Formula	Symmetry	System	Theory	Remark	Highest optical phonon frequency at Γ [cm⁻¹]	measured
SrSnHgO2Br2	No. 8	-	r²SCAN	without LO-TO splitting	536	-
RhNiSi4	No. 166	-	HSE	without LO-TO splitting	385	-
AgNaSn2Cl6	No. 146	-	SevenNet-0 (machine-learned potential)	without LO-TO splitting	256	-
TaNbCu3In3	No. 99	-	GGA-PBEsol	without LO-TO splitting	227	-
barium metatantalate (BaTa2O6)	No. 162	-	r²SCAN	without LO-TO splitting	774	-
Fe2Pt3Ni	No. 12	-	EAM (force field)	without LO-TO splitting	238	-
CdSbP	C2	+0.5% uniaxial strain along [100]	DFT-LDA	without LO-TO splitting	422	-
GeSiC	Imm2	-	GFN1-xTB (tight binding)	without LO-TO splitting	565	-
V2WO8	No. 8	-	MACE-MPA-0 (machine-learned potential)	without LO-TO splitting	927	-
hexagonal diamond tin	-	(0001)-plane biaxial strain: -0.5%	MACE-MPA-0 (machine-learned potential)	without LO-TO splitting	165	unstrained Sn (β-Sn, I41/amd): highest zone-centre phonon 132.5 cm⁻¹ (Γ5 mode, neutron scattering)
Y2Mn2CoCuGe4	No. 21	-	GGA-PBEsol	without LO-TO splitting	289	-
KRbIn2As2O	No. 8	under +2.25% shear between [010] and [100]	GGA-PBEsol	without LO-TO splitting	563	-
Zr2N2O	No. 139	-	PET-OMAD-S (machine-learned potential)	without LO-TO splitting	735	-
V3Cu2	No. 139	at p = 4 GPa	GGA-PBEsol	without LO-TO splitting	327	-
ZrAl2	P6/mmm	-3% uniaxial strain along [1-100]	r²SCAN	without LO-TO splitting	444	-
TiNbMo4	No. 216	-	GGA-PBEsol	without LO-TO splitting	372	-